Computed values

r2SCAN+rVV10 run on KAuSe2 (P4/mbm) finished: calculated density = 6.09 g/cc, ΔE vs. competing phases = -54 meV atom⁻¹, cohesive energy per atom = 3.22 eV/atom
r2SCAN+rVV10 run on rock-salt LaTe (Fm-3m) finished: calculated density = 6.56 g/cc, ΔE vs. competing phases = -109 meV atom⁻¹, cohesive energy per atom = 5.21 eV/atom, D(EF) = 0.69 per eV per atom; vs experiment: density 6.68 g/cm³ (cubic, theoretical density)